1. TiCoPtGa, (100) film, about 10 Å thick, with In for the outermost Ga: BEEF-vdW computed band gap 0.00 eV
2. wolframite-type indium vanadate: DFT-r2SCAN unit-cell parameter a 4.745 Å, b-axis length 5.635 Å, c 4.953 Å, ρ 5.766 g cm⁻³, average nearest-neighbor distance 1.839 Å, cell angle beta (conventional cell) 92.22 deg [measured: InVO4 (phase not stated): density = 4.61 g/cm³ (crystalline phase)]
3. SrPdGa intermetallic (#189): DFT-HSE06 computed band gap 0.00 eV
4. Ga3SeS2 (Cm), sheet, 1 layer: DFT (LDA) (remark: doubtful) electron affinity (EA) 3.77 eV
5. ordered Ge0.5Si6.5C (#8), neutral O at an interstitial site, 32-atom cell: HSE12s near-Fermi-level density of states (DOS, window half-width ≈ 0.4 eV) 0.042 states/eV per atom
6. Ti4SnTe8 (titanium tin telluride) (#119), neutral antisite Te on the Ti sublattice, 26-atom cell: DFT-r2SCAN near-Fermi-level density of states (DOS, window half-width ≈ 0.4 eV) 0.519 states/eV per atom, electron spin polarization in an energy window around E_F 25.80 %, net spin magnetic moment per cell 2.967 Bohr magnetons, maximum atom-resolved spin moment 1.012 Bohr magnetons
7. CaSnF6 (calcium tin fluoride) (#225), (001) facet, 8.4 Å film: DFT-HSE06 computed minimum direct energy gap 7.608 eV
8. Mg4CuGa (I422), Ag substituting for Mg, 1 in 16: HISS near-Fermi-level density of states (DOS, window half-width ≈ 0.4 eV) 0.298 states/eV per atom
9. IrGeSe (#2), neutral antisite Ge on the Ir sublattice, 36-atom cell: vdW-DF3-opt2 computed largest energy gap near the Fermi level 0.272 eV, computed HOMO-LUMO energy gap ΔE_HL 0.000 eV
10. Ta3W3Mo2 intermetallic (#38), vanadium dopant on a Ta site (next to 2 Mo, 2 Ta and 4 W), 1 in 12: DFT-r2SCAN unit-cell parameter a 4.521 Å, b-axis length 9.046 Å, c 6.385 Å, mean dopant-site bond length (CN = 8) 2.734 Å, relative variation of the volume per atom -0.804 %
11. NbRuPt2 intermetallic (#123): DFT-HSE06 near-Fermi-level density of states (DOS, window half-width ≈ 0.4 eV) 0.462 states/eV per atom
12. V2TiMoO8 (vanadium titanium molybdenum oxide) (#71): CHGNet 0.3.0 (machine-learned potential) average volume per atom 10.8 A^3/atom
13. CaMgCu intermetallic (#189), (10-10) facet, 19.5 Å film: vdW-DF3-opt1 E_vac − E_F 2.99 eV
14. Cd2Hg3S2Te3 (R3m), (11-20) surface, 4.4 Å film: DFT-r2SCAN electron affinity (EA) 3.68 eV
15. CdS (cadmium sulfide) (#160), (11-20) facet, 10.3 Å film: HSEsol electron affinity (EA) 4.10 eV [measured: CdS (P63mc): electron affinity = 4.5 eV (approximate value)]
16. Pb4S3Se (P21/m), (010) surface, 4.2 Å film: HISS+SOC IP 5.53 eV
17. Y6Ga2Se9S3 (#1): DFT-HSE06 average nearest-neighbor distance for selenium atoms 2.487 Å
18. PbClI (#156), nanosheet, 3 layers: r2SCAN+rVV10 average nearest-neighbor distance 3.024 Å, vertical height h between the lowest and highest atoms 16.04 Å, average layer spacing d_avg 6.348 Å
19. Mg2HfO4 (magnesium hafnium oxide) (#227), neutral Mg vacancy defect, 28-atom cell: DFT (LDA) net spin magnetic moment per cell 2 Bohr magnetons, maximum atom-resolved spin moment 0.346 Bohr magnetons
20. chromium aluminum carbide MAX phase (#194): DFT-r2SCAN unit-cell parameter a 2.822 Å, c 12.63 Å [measured: a = 2.86, c = 12.82 Å (H phase)]
21. K2TlVSe4 (potassium thallium vanadium selenide) (#121): BEEF-vdW (remark: doubtful: it includes the strain energy of another functional's geometry) enthalpy of formation -0.91 eV atom⁻¹
22. Mn2Ir2Co2GaSi (#115), Ge dopant on a Ga site, 1 in 4: DFT-r2SCAN near-Fermi-level density of states (DOS, window half-width ≈ 0.4 eV) 0.349 states/eV per atom, electron spin polarization in an energy window around E_F 61.51 %, net spin magnetic moment per cell 37.4 Bohr magnetons, maximum atom-resolved spin moment 3.542 Bohr magnetons
23. Cu2CdSiS3Te (#8), Bi dopant on a S site (site 1 of 2), 1 in 12: r2SCAN+D4 ΔE_sub 2.82 eV
24. Pb5Sn2Se2Te5 (#8), Ga dopant on a Pb site (site 5 of 5), 1 in 15: DFT-r2SCAN ΔE_sub 1.02 eV
25. Cs2Al2P2S (C2/m): DFT (LDA) (remark: doubtful: it includes the strain energy of another functional's geometry) enthalpy of formation -0.87 eV atom⁻¹
26. In2Sn7 intermetallic (#162): DFT-PBEsol unit-cell parameter a 5.688 Å, c 8.493 Å, ρ 7.401 g cm⁻³, average nearest-neighbor distance 3.276 Å, min. internuclear distance 3.271 Å
27. Rb2NaRhCl6 (P-3m1): DFT-PBEsol enthalpy of formation -1.50 eV atom⁻¹
28. Y3CuAl3Si2 (yttrium copper aluminum silicide) (#189): DFT-PBEsol near-Fermi-level density of states (DOS, window half-width ≈ 0.2 eV) 0.451 states/eV per atom, VRH shear modulus G 64.22 GPa, Hill Young's modulus E_H 157.2 GPa, C11 157.7 GPa, C12 60.60 GPa, C13 60.53 GPa
29. LiBaBiI6 (lithium barium bismuth iodide) (#149): DFT-HSE06 computed band gap 3.39 eV
30. B2 ruthenium monosilicide, Mn dopant on a Si site, 1 in 16: BEEF-vdW near-Fermi-level density of states (DOS, window half-width ≈ 0.4 eV) 0.203 states/eV per atom, electron spin polarization in an energy window around E_F 23.67 %, net spin magnetic moment per cell 4.082 Bohr magnetons, maximum atom-resolved spin moment 3.471 Bohr magnetons
31. CsRbTe3 (cesium rubidium telluride) (#9), neutral Rb self-interstitial, 30-atom cell: DFT-HSE06 computed largest energy gap near the Fermi level 0.922 eV, computed HOMO-LUMO energy gap ΔE_HL 0.000 eV
32. LaPdCuGa (R3m): PET-OMat-S (machine-learned potential) VRH shear modulus G 26.09 GPa, Hill Young's modulus E_H 69.98 GPa, C11 120.4 GPa, C12 54.72 GPa, C13 51.75 GPa, C33 105.2 GPa